Simulation summary

Calculations on a T-phase (P42/nmc) HfO2 (112) film with 8 layers of metal ions and vacuum on both sides (reference cell for hkl: 3.6 × 3.6 × 5.2 Å, adsorbate loading per face: 5 H2O per 36 Å²) with r2SCAN+rVV10 (remark: not checked against measurements; the film left that phase as it relaxed, and what it became depends on the search; some molecules are loosely bound and turn easily; sensitive to the arrangement of H) yield an absolute difference in E_vac between the top and bottom surfaces of 0.01 eV.
With PBEsol on r2SCAN+rVV10 geometries, we obtain for a free-standing (011) film of 8 cation layers cut from non-polar orthorhombic (Pbcn) ZrO2 (indexed on a 5.0 × 5.6 × 5.2 Å cell, with 2 H2O taken up on each face per 38 Å² cell) (remark: not checked against measurements; the Pbcn crystal isn't quite a minimum; it may have no barrier to the lower form; sensitive to the arrangement of H; only metastable) an absolute difference in E_vac between the top and bottom surfaces of 0.00 eV.